Computed values

formula  space group  case  theory  n-type Schottky barrier height on GaN(10−10) (PBEsol with HSE06 band edges) [eV]  hole barrier height of the Schottky contact to GaN(10−10) (PBEsol, band edges from HSE06) [eV]
MgTa<sub>4</sub>N<sub>3</sub>  R-3m  partner: GaN(10-10)  PBEsol with HSE06's edges  1.86  1.34